Simulation summary

Within PBE0-D3(BJ), gaseous As(NCO)3 is found to have a As-N distance (centre to ligand) of 1.840 Å, an intrinsic atomic orbital charge on the central As of 1.14 e and a Bader charge on the central As of 1.73 e.
gaseous As(NMe2)⁺ (doublet, cation of: (dimethylamido)arsenic) was studied in ωB97X-D3(BJ), where its As-N distance equals 1.721 Å.